DFT results

With TASK, we obtain for an O vacancy with 2 added H atoms near the amorphous Al$_2$O$_3$/bixbyite In$_2$O$_3$(001) interface (at a depth of 0.0 Å from interface 1 in bixbyite In$_2$O$_3$) (remark: one site in one model; the same calculation in HSE06 missed its lab check) a +2/0 transition level above the VBM of bixbyite In$_2$O$_3$ of 2.41 eV.